formula; space group; theory; reflectivity at 450 nm [%]; reflectivity at 550 nm [%]; reflectivity at 633 nm [%]; reflectivity at 650 nm [%]
ordered Zr0.5Ti0.5Mo7; Cmmm, No. 65; r2SCAN; 59; 60; 62; 62
Pd4AlGe; Pmc21; r2SCAN; 50; 57; 62; 62